DFT results

Compound & Symmetry & System & Functional & Result \\
\hline
FeCo2NiSi8 & P4/mmm & at 4 GPa & DFT (PBEsol) & cell parameter a 5.293 angstrom; unit-cell parameter c 5.293 angstrom; density ρ 5.118 g/cm^3; avg. NN distance r$_{NN}$ 2.284 angstrom \\
K2V5O13 & I4mm & - & PBE+U & cell parameter a 7.945 angstrom; unit-cell parameter c 11.05 angstrom \\
tetragonal InCsCl$_{4}$ & P4$_{2}$/nmc & -0.75% biaxial strain in the (001) plane & DFT (PBEsol) & cell parameter a 7.133 angstrom; unit-cell parameter c 8.774 angstrom; density ρ 2.898 g/cm^3; avg. NN distance r$_{NN}$ 2.562 angstrom; shortest Cs–X distance (X in the first shell) 3.551 angstrom; distance from cesium to the furthest atom in its first coordination sphere 3.551 angstrom \\
SnMg$_{2}$Br$_{6}$ & - & free-standing 2D crystal & DFT (PBE) & cell parameter a 3.997 angstrom; cell parameter along the b axis 21.38 angstrom; avg. NN distance r$_{NN}$ 2.735 angstrom; vertical distance between the top and bottom atoms 3.279 angstrom; shortest Br–X distance (X in the first shell) 2.684 angstrom; distance from bromine to the furthest atom in its first coordination sphere 3.012 angstrom \\
orthorhombic TaTiC$_{2}$ & Pmmn & +2.4% uniaxial strain along [100] & DFT (r2SCAN) & cell parameter a 3.187 angstrom; cell parameter along the b axis 4.391 angstrom; unit-cell parameter c 6.175 angstrom; density ρ 9.716 g/cm^3; avg. NN distance r$_{NN}$ 2.196 angstrom; shortest Ta–X distance (X in the first shell) 2.196 angstrom \\
hexagonal ordered Sn$_{1.5}$Ge$_{1.5}$N$_{4}$ & P$\bar{6}$ & -2% biaxial strain in the (0001) plane & DFT (PBEsol) & cell parameter a 8.245 angstrom; unit-cell parameter c 3.261 angstrom; density ρ 5.935 g/cm^3; avg. NN distance r$_{NN}$ 1.888 angstrom; shortest N–X distance (X in the first shell) 1.823 angstrom; distance from nitrogen to the furthest atom in its first coordination sphere 2.104 angstrom \\
trigonal ordered Mg$_{0.5}$Zn$_{0.5}$O & P3m1 & P3m1 order with 50% unlike pairs & DFT (PBE) & cell parameter a 3.300 angstrom; unit-cell parameter c 20.83 angstrom; density ρ 4.114 g/cm^3; avg. NN distance r$_{NN}$ 1.996 angstrom \\
Ba2SnPbO6 & P4/mmm & at 4 GPa & DFT (r2SCAN) & cell parameter a 4.176 angstrom; unit-cell parameter c 8.366 angstrom; density ρ 7.927 g/cm^3; avg. NN distance r$_{NN}$ 2.236 angstrom; shortest Ba–X distance (X in the first shell) 2.924 angstrom; distance from barium to the furthest atom in its first coordination sphere 2.987 angstrom \\